According to scalar-relativistic r2SCAN, the indium–platinum neutral-atom pair in isolation (lowest-energy state found, ratio of the interatomic potential to the unscreened nuclear repulsion) (remark: not checked against measurements; lacks spin-orbit coupling, which matters here) has a Coulomb screening function at an internuclear distance of 1.8 Å of 0.000165, a Coulomb screening function at an internuclear distance of 2 Å of -2.58e-05 and a Coulomb screening function at an internuclear distance of 2.2 Å of -0.000112.

According to HSE06 on r2SCAN geometries, an In atom (bonded to 6 O; 3.96 Å from the defect) at an O vacancy holding one H (charge +1; as H on metal; the missing O was bonded to 3 In and 1 Zn; nearest metals Zn at 1.8 Å, In at 2.2 Å, In at 2.3 Å, In at 2.5 Å and In at 3.6 Å) in amorphous In-Ga-Zn-O (In:Ga:Zn = 5:1:3) (remark: such values missed their lab check, which had only other elements; a learned potential made the glass) has a ¹¹⁵In NQCC (C_Q) of 195 MHz.